r²SCAN predicts that NiSi (MnP-type), (011) twin boundary, Ag on Si site (solute swapped for a Si atom 0.9 Å from the plane of the boundary, one per 0.66 nm² of boundary area) (remark: not checked against measurements) has a segregation energy from a substitutional site in bulk NiSi (negative if bound) of 0.07 eV.